Calculated properties

initially clean Si(111)-(2×2) adatom–rest-atom surface after adsorption of 1.3 I atoms per nm², reaction HI(g) → I(surface) + 1/2 H2(g), A = 1.53 nm² per surface cell by RPBE//r2SCAN+rVV10 (remark: r2SCAN+rVV10 missed its lab check on metals; a rebuilt layer, which a real surface needn't reach) -> mean reaction energy (from zero up to this coverage) -1.54 eV
initially bare Ru(10-10), after adsorbing 1.1 Cl per nm², reaction 1/2 Cl2(g) → Cl(surface), 0.92 nm² cell by RPBE//r2SCAN+rVV10 (remark: r2SCAN+rVV10 missed its lab check; its electronic state is in doubt; r2SCAN+rVV10's magnetism here may be an artefact) -> mean reaction energy (from zero up to this coverage) -2.22 eV
reconstructed clean β-Si3N4(0001) surface after adsorption of 2.7 H/nm², reaction H(g) → H(surface), A = 1.50 nm² per surface cell by HSE06//r2SCAN+rVV10 (remark: not checked against measurements; its edge-sharing tetrahedra may be unusually reactive) -> mean reaction energy (from zero up to this coverage) -3.71 eV
initially clean α-Al2O3(1-102) surface after adsorption of 0.8 HF molecules per nm², reaction HF(g) → HF(surface, split or whole), A = 1.22 nm² per surface cell by RPBE//r2SCAN+rVV10 (remark: not checked against measurements) -> mean reaction energy (from zero up to this coverage) -1.75 eV
initially bare Si0.5Ge0.5(100), with buckled dimers (p(2×2)), after adsorbing 19.6 O per nm², reaction H2O(g) → O(surface) + H2(g), 1.23 nm² cell by RPBE//r2SCAN+rVV10 (remark: r2SCAN+rVV10 missed its lab check on metals; a rebuilt layer, which a real surface needn't reach; one random arrangement of the alloy) -> mean reaction energy (from zero up to this coverage) -1.09 eV
hydroxylated monoclinic ZrO2(001), with 7.5 bridging OH per nm², after replacing 1.9 OH per nm² by Br, reaction OH(surface) + 1/2 Br2(g) → Br(surface) + 1/2 O2(g) + 1/2 H2(g), 1.07 nm² cell by HSE06//r2SCAN+rVV10 (remark: not checked against measurements) -> mean reaction energy (from zero up to this coverage) 2.04 eV
rearranged form of hydroxylated tetragonal SrTiO3(001), SrO-ended, with OH that bridge two Sr and lattice OH, after replacing 6.6 OH per nm² by F, reaction OH(surface) + HF(g) → F(surface) + H2O(g), 1.21 nm² cell by rev-vdW-DF2//r2SCAN+rVV10 (remark: not checked against measurements) -> mean reaction energy (from zero up to this coverage) -0.59 eV, mean reaction energy (from 5.0 per nm² up to this coverage) -0.46 eV
Br-adsorbed Mo(211) (θ = 12.4 Br/nm², initially adsorbate-free surface), reaction Br(g) → Br(surface), A = 0.97 nm² per surface cell by rev-vdW-DF2//r2SCAN+rVV10 (remark: r2SCAN+rVV10 missed its lab check; a rebuilt layer, which a real surface needn't reach; r2SCAN+rVV10's magnetism here may be an artefact) -> mean reaction energy (from zero up to this coverage) -3.13 eV
initially bare α-quartz SiO2(0001), closed by siloxane bridges, after replacing 4.9 O per nm² by S, reaction O(surface) + H2S(g) → S(surface) + H2O(g), A = 1.44 nm² per surface cell by rev-vdW-DF2//r2SCAN+rVV10 (remark: not checked against measurements) -> mean reaction energy (from zero up to this coverage) 1.16 eV, mean reaction energy (from 3.5 per nm² up to this coverage) 1.03 eV
H-terminated Ge(111) (one H per top Ge atom) with 7.2 H per nm² replaced by Br, reaction H(surface) + HBr(g) → Br(surface) + H2(g), A = 1.25 nm² per surface cell by rev-vdW-DF2//r2SCAN+rVV10 (remark: r2SCAN+rVV10 missed its lab check on metals) -> mean reaction energy (from zero up to this coverage) -0.81 eV, mean reaction energy (from 4.8 per nm² up to this coverage) -0.69 eV
(11-20) face of 4H-SiC, initially bare, after uptake of 7.5 Br per square nanometre, reaction Br(g) → Br(surface), A = 1.07 nm² per surface cell by HSE06//r2SCAN+rVV10 (remark: r2SCAN+rVV10 missed its lab check on metals) -> mean reaction energy (from zero up to this coverage) -2.65 eV
Cl-covered GaAs(110) at a coverage of 3.0 Cl atoms/nm², starting from the clean surface, reaction 1/2 Cl2(g) → Cl(surface), A = 1.35 nm² per surface cell by r2SCAN+rVV10 (remark: this method missed its lab check on metals; a rebuilt layer, which a real surface needn't reach) -> mean reaction energy (from zero up to this coverage) -2.04 eV, mean reaction energy (from 1.5 per nm² up to this coverage) -2.38 eV
initially bare MgO(100), after replacing 8.5 O per nm² by S, reaction O(surface) + H2S(g) → S(surface) + H2O(g), 1.41 nm² cell by RPBE//r2SCAN+rVV10 (remark: not checked against measurements; a rebuilt layer, which a real surface needn't reach) -> mean reaction energy (from zero up to this coverage) 0.65 eV, mean reaction energy (from 5.7 per nm² up to this coverage) 0.69 eV
S-adsorbed Rh(100) (θ = 10.5 S/nm², initially adsorbate-free surface), reaction S(g) → S(surface), A = 1.15 nm² per surface cell by rev-vdW-DF2//r2SCAN+rVV10 (remark: r2SCAN+rVV10 missed its lab check; a rebuilt layer, which a real surface needn't reach; r2SCAN+rVV10's magnetism here may be an artefact) -> mean reaction energy (from zero up to this coverage) -5.10 eV
Cl-covered GaN(10-10) at a coverage of 4.1 Cl atoms/nm², starting from the clean surface, reaction 1/2 Cl2(g) → Cl(surface), A = 0.99 nm² per surface cell by RPA@PBEsol//r2SCAN+rVV10 (remark: not checked against measurements) -> mean reaction energy (from zero up to this coverage) -1.47 eV
S-adsorbed W(110) (θ = 4.7 S/nm², initially adsorbate-free surface), reaction H2S(g) → S(surface) + H2(g), A = 0.85 nm² per surface cell by rev-vdW-DF2//r2SCAN+rVV10 (remark: r2SCAN+rVV10 missed its lab check) -> mean reaction energy (from zero up to this coverage) -3.06 eV